Calculated properties

1. Li2Ba2ZrS5 [C2/m]: optB88-vdW (remark: doubtful: it includes the strain energy of another functional's geometry) ΔH_f -1.99 eV/atom
2. orthorhombic Co2AgNi6Cu6 [Fmm2, #42]: MACE-MPA-0 (machine-learned potential) ΔH_f 0.08 eV/atom